## Si: silicon with 3 B and 1 Ga added, and 3 Si removed, in charge state −1, structure ed2cf4
PBEsol results
energy referenced to the starting point: -0.98 eV